DFT results

Hf6Al3CN2 [C2/m]
functional: hybrid DFT (HSE06)
remark: doubtful
ΔE_mix vs. R-3m Hf2AlN and R-3m Hf2AlC: -23.86 meV atom⁻¹